{"compound": "ZrAuAl2", "space_group": "Cmcm", "method": "DFT (r2SCAN)", "formation energy [eV per atom]": -0.59}
{"compound": "Zr4C2TeSe", "space_group": "P-6m2", "method": "DFT (LDA)", "remark": "doubtful: it includes the strain energy of another functional's geometry", "formation energy [eV per atom]": -1.17}
{"compound": "Pd6AuIn8", "space_group": "R-3", "method": "BEEF-vdW", "remark": "doubtful: it includes the strain energy of another functional's geometry", "formation energy [eV per atom]": -0.37}
{"compound": "Ge₄Ni₆Ti", "space_group": "P6̄m2, #187", "method": "MACE-MPA-0 (machine-learned potential)", "formation energy [eV per atom]": -0.36}
{"compound": "CoTeI", "space_group": "Pmmn", "method": "DFT (r2SCAN)", "remark": "doubtful: it includes the strain energy of another functional's geometry", "formation energy [eV per atom]": -0.22}
{"compound": "CoNi₄Pd₄", "space_group": "I4/mmm, #139", "method": "hybrid DFT (HSE06)", "remark": "doubtful: it includes the strain energy of another functional's geometry", "formation energy [eV per atom]": -0.24}
{"compound": "Al₆Co₅Fe", "space_group": "Cmmm, #65", "method": "WC", "remark": "doubtful: it includes the strain energy of another functional's geometry", "formation energy [eV per atom]": -0.55}
{"compound": "tetragonal O₄Pb₃", "method": "r²SCAN+rVV10", "formation energy [eV per atom]": -1.20, "experiment": "formation enthalpy = -171.7 kcal/mol, or -1.064 eV/atom (red lead, 298 K)"}
{"compound": "Se₂Zr", "space_group": "Fd3̄m, #227", "method": "DFT (PBEsol)", "formation energy [eV per atom]": -1.34}
{"compound": "W4Se5Te3", "space_group": "Cm", "method": "r²SCAN+D3(BJ)", "formation energy [eV per atom]": -0.40}
{"compound": "NiTi₂", "space_group": "I4/mcm, #140", "method": "BEEF-vdW", "remark": "doubtful: it includes the strain energy of another functional's geometry", "formation energy [eV per atom]": -0.25, "experiment": "NiTi2 (Fd-3m): formation enthalpy = -20 kcal/mol (298 K)"}
{"compound": "P₅Sb", "space_group": "P2₁/m, #11", "method": "SG4", "remark": "doubtful: it includes the strain energy of another functional's geometry", "formation energy [eV per atom]": 0.11}
{"compound": "Bi₃Ga₄Sb", "space_group": "P4̄3m, #215", "method": "hybrid DFT (HSE06)", "remark": "doubtful: it includes the strain energy of another functional's geometry", "formation energy [eV per atom]": -0.09}
{"compound": "Zr2Co2Sn", "space_group": "Cmmm", "method": "DFT (LDA)", "remark": "doubtful: it includes the strain energy of another functional's geometry", "formation energy [eV per atom]": -0.51}
{"compound": "GeHfMo", "space_group": "Pnma, #62", "method": "PET-OMat-S (machine-learned potential)", "formation energy [eV per atom]": -0.54}
{"compound": "ordered Sn₀.₆Si₀.₃Ge₀.₁", "space_group": "Imm2, #44", "method": "optB86b-vdW", "remark": "doubtful: it includes the strain energy of another functional's geometry", "formation energy [eV per atom]": 0.13}
{"compound": "PtTe2", "space_group": "P63mc", "method": "SG4", "remark": "doubtful: it includes the strain energy of another functional's geometry", "formation energy [eV per atom]": -0.38, "experiment": "PtTe2 (P-3m1): formation enthalpy = -14 kcal/mol, or -0.202 eV/atom (298 K)"}
{"compound": "SiC2N4", "space_group": "Pn-3m", "method": "DFT (LDA)", "remark": "doubtful: it includes the strain energy of another functional's geometry", "formation energy [eV per atom]": -0.35}
{"compound": "As₂Ge₃P", "space_group": "C2/m, #12", "system": "2D slab, 1 layer thick", "method": "DFT (LDA)", "remark": "doubtful: it includes the strain energy of another functional's geometry", "formation energy [eV per atom]": 0.05}
{"compound": "AlGe₂InO₇", "space_group": "Imma, #74", "method": "TM", "formation energy [eV per atom]": -1.95}
{"compound": "AuFePd₂", "space_group": "P4/mmm, #123", "method": "vdW-DF-cx", "remark": "doubtful: it includes the strain energy of another functional's geometry", "formation energy [eV per atom]": -0.08}
{"compound": "Ca₂OS₃Sn", "space_group": "Pmc2₁, #26", "method": "DFT (r2SCAN)", "formation energy [eV per atom]": -1.70}
{"compound": "ordered Hf₀.₅Zr₀.₅SSe", "space_group": "P2₁/m, #11", "system": "2D slab, 1 layer thick", "method": "rVV10", "formation energy [eV per atom]": -1.40}
{"compound": "TiVWMn", "space_group": "F-43m", "method": "OFR2", "remark": "doubtful: it includes the strain energy of another functional's geometry", "formation energy [eV per atom]": -0.10}
{"compound": "Sn3GeSi2", "space_group": "Cm", "method": "rMS-RPBEl", "remark": "doubtful: it includes the strain energy of another functional's geometry", "formation energy [eV per atom]": 0.14}
{"compound": "NaPoSe₂", "space_group": "I4₁/amd, #141", "method": "TM", "remark": "doubtful: it includes the strain energy of another functional's geometry", "formation energy [eV per atom]": -0.56}
{"compound": "NiPd₂Rh₂", "space_group": "Cm, #8", "method": "SevenNet-l3i5 (machine-learned potential)", "formation energy [eV per atom]": 0.09}
{"compound": "Y3TaO7", "space_group": "C2221", "method": "WC", "remark": "doubtful: it includes the strain energy of another functional's geometry", "formation energy [eV per atom]": -3.50}
{"compound": "MoTa", "space_group": "C2/m, #12", "method": "PET-MAD-S 1.6 (machine-learned potential)", "formation energy [eV per atom]": -0.15}
{"compound": "Ba₂O₃₂Ta₁₅", "space_group": "R3̄, #148", "method": "hybrid DFT (HSE06)", "formation energy [eV per atom]": -2.86}
{"compound": "AlLuO₈Ta₂", "space_group": "P2, #3", "method": "DFT (r2SCAN)", "formation energy [eV per atom]": -3.34}
{"compound": "FeRuAl6", "space_group": "Pmn21", "method": "hybrid DFT (HSE06)", "formation energy [eV per atom]": -0.37}